Computed values

At the r2SCAN meta-GGA level, the (10-10) face of trigonal magnesium hafnium tantalum oxide (Mg2HfTa6O11) (P-3m1) (remark: perhaps lowered by a distortion) shows a surface energy σ of 1.61 J m⁻².
At the r2SCAN+rVV10 level, the (001) surface of BaNH (Cmcm) shows a surface energy σ of 0.36 J m⁻².
At the r2SCAN meta-GGA level, the (011) face of orthorhombic actinium indium silicide (AcInSi) (Imma) shows a surface energy σ of 0.78 J m⁻².
According to r2SCAN+rVV10, the (10-12) surface of LaNiSb (P63/mmc) (no spin) has a surface energy σ of 1.06 J m⁻².
According to r2SCAN meta-GGA, an orthorhombic ScOF(210) slab (Fddd) has a surface energy σ of 0.82 J m⁻².
According to r2SCAN meta-GGA, the (10-10) face of hexagonal nickel gallium antimonide (Ni5GaSb3) (P-6m2) (treated as non-magnetic) has a surface energy σ of 1.28 J m⁻².
At the r2SCAN meta-GGA level, a tetragonal NdCuOSe(001) slab (P4/nmm) (remark: may be polar) shows a surface energy σ of 1.64 J m⁻².
At the r2SCAN meta-GGA level, a tetragonal Mg-Ga compound MgGa(310) slab (I41/a) shows a surface energy σ of 0.71 J m⁻².